Formula  Space group  System  Functional  N(E) within ~0.2 eV of E_F [states/eV per atom]
CdSnAs2  Cm  on the lattice of HgSnAs2  r2SCAN  0.140